{"compound": "Mg₃ZnO₄ (magnesium zinc oxide)", "space_group": "P4/mmm", "system": "under uniaxial strain of -3% in the [001] direction", "method": "rigid-ion Morse (force field)", "strain energy E_s [meV/atom]": 7.436, "longitudinal stress in uniaxial tension (+) or compression (−) [GPa]": -8.921}
{"compound": "AgPO₃", "space_group": "R3̄c", "method": "SevenNet-l3i5 (machine-learned potential)", "remark": "without LO-TO splitting", "highest optical phonon frequency at Γ [cm^-1]": 519}
{"compound": "HfZr₄Ti₃Si₈ (hafnium zirconium titanium silicide)", "space_group": "Pm", "method": "PBE", "calculated E_gap [eV]": 0.0}
{"compound": "Hf₂MoN₃ (hafnium molybdenum nitride)", "space_group": "P3̄m1", "system": "(0001)-plane biaxial strain: -1.2%", "method": "r2SCAN", "strain component in the direction normal to (0001) [%]": 1.532}
{"compound": "SnGe₂Si₃N₈", "space_group": "Pm", "system": "(001)-plane biaxial strain: +2.4%", "method": "PBEsol", "remark": "doubtful", "hole effective mass m_h* harmonically averaged over directions [m_e]": 1.405, "strain energy E_s [meV/atom]": 9.347}
{"compound": "Sr₂ZrPbO₆ (strontium zirconium lead oxide)", "space_group": "P4/mmm", "method": "PBEsol", "cell volume per atom [Å³/atom]": 15}
{"compound": "SrCu₂O₃ (strontium copper oxide)", "space_group": "Cmmm", "method": "PET-OMat-S (machine-learned potential)", "cell volume per atom [Å³/atom]": 14}
{"compound": "CuC₅N₃H₄S", "space_group": "P2₁", "system": "at 4 GPa", "method": "PBE+D3", "calculated minimum direct energy gap [eV]": 1.132}
{"compound": "NbWS4", "space_group": "P-6m2", "system": "-0.5% biaxial strain in the (0001) plane", "method": "PBE+D3(BJ)", "strain component in the direction normal to (0001) [%]": 0.094}
{"compound": "MgSn2O4", "space_group": "Imma", "method": "r2SCAN", "remark": "doubtful: it includes the strain energy of another functional's geometry", "formation energy per atom [eV per atom]": -2.0}
{"compound": "As", "space_group": "Cmce", "method": "r2SCAN+rVV10", "remark": "doubtful: it relaxed to a cell whose proportions differ from the given one's by over 8%", "lowest optical-branch frequency at the BZ center (negative for an imaginary mode) [cm^-1]": 55.49}
{"compound": "CoPd₃Ni₂ intermetallic", "space_group": "C2/m", "method": "LDA (VWN)", "net magnetic moment μ [μB per atom]": 0.7}
{"compound": "VNb₂TaO₈ (vanadium niobium tantalum oxide)", "space_group": "Cmm2", "system": "(001)-plane biaxial strain: -1.5%", "method": "PBEsol", "DOS near E_F (about ±0.4 eV) [states/eV per atom]": 0.493, "near-E_F spin polarization [%]": 30.21, "max. atomic spin moment m_s [Bohr magnetons]": 1.971, "strain energy E_s [meV/atom]": 5.710, "mean biaxial stress (tension positive) [GPa]": -5.065}
{"compound": "ZrTiWSi6", "space_group": "P2", "system": "-0.75% biaxial strain in the (001) plane", "method": "r2SCAN", "DOS near E_F (about ±0.2 eV) [states/eV per atom]": 0.232, "strain energy E_s [meV/atom]": 2.192, "mean biaxial stress (tension positive) [GPa]": -3.242}
{"compound": "Mo3ReS4Se4", "space_group": "P3m1", "method": "PBE+D3(BJ)", "DOS near E_F (about ±0.4 eV) [states/eV per atom]": 0.238, "near-E_F spin polarization [%]": 18.09, "max. atomic spin moment m_s [Bohr magnetons]": 0.384}
{"compound": "InAl₂Sb₃ (indium aluminum antimonide)", "space_group": "P3m1", "method": "HSE06@PBE", "calculated minimum direct energy gap [eV]": 1.376}